| Formula | Space group | Functional | Remark | ΔEf [eV/atom] |
|---|---|---|---|---|
| tetragonal In2ScAg2Pd | I4/mmm | MACE-MPA-0 (machine-learned potential) | doubtful: it relaxed to a cell whose proportions differ from the given one's by over 8% | -0.33 |
| orthorhombic NbV2W9 | Immm | BLYP | doubtful: it includes the strain energy of another functional's geometry | -0.05 |
| stannite Cu2HgSiTe4 | - | GGA-PBEsol | - | -0.06 |
| LaRh2NiGa4 | R-3m | PET-OMat-S (machine-learned potential) | - | -0.62 |
| Ti3MoRu2 | P4/mmm | r²SCAN | - | -0.58 |
| hexagonal Sc6RuSe2 | P-62m | MS-B86bl | - | -0.81 |
| orthorhombic ZrGeSSe3 | Cmc21 | r2SCAN+D3(BJ) | - | -0.96 |
| tetragonal Cu7GaSi2 | I4/mmm | LDA | doubtful: it includes the strain energy of another functional's geometry | -0.01 |
| monoclinic V4CuAgGa2 | Pm | GGA-PBEsol | - | -0.07 |
| monoclinic Ca2Rh2Fe2AsP3 | C2 | GGA-PBEsol | - | -0.86 |
| tetragonal VMo | P4/nmm | r²SCAN | - | -0.11 |
| cubic ZrCd3 | Pm-3m | r²SCAN | - | -0.14 |
| orthorhombic Pd3Au3Cu2 | Immm | rev-vdW-DF2 | doubtful: it includes the strain energy of another functional's geometry | -0.12 |
| YScTe3 | P21/m | r2SCAN+rVV10+SOC | doubtful: it includes the strain energy of another functional's geometry | -1.52 |
| triclinic CoPd2Ge8 | P-1 | r²SCAN | - | 0.04 |
| monoclinic ZrNbNiSi2 | C2/m | r²SCAN | - | -0.85 |
| hexagonal Zr6CoRu3Sn6 | P-6 | r²SCAN | - | -0.50 |
| cubic Mn3Fe8Si5 | Pm-3m | PET-OMat-S (machine-learned potential) | - | -0.41 |
| monoclinic CaAg2ZnF8 | C2/m | HSE06 | doubtful: it includes the strain energy of another functional's geometry | -2.08 |
| tetragonal Nb2Mo | I4/mmm | r2SCAN+rVV10 | doubtful: it includes the strain energy of another functional's geometry | -0.10 |
| tetragonal TaTi2NbAl4 | I4/mmm | HSE06 | doubtful: it includes the strain energy of another functional's geometry | -0.40 |
| orthorhombic RuRhPtAl3 | Amm2 | HSE06 | doubtful: it includes the strain energy of another functional's geometry | -1.21 |
| TaNbCr2B4 | Cm | r²SCAN | - | -0.54 |
| cubic TiMoCoAl | F-43m | MACE-MPA-0 (machine-learned potential) | - | -0.07 |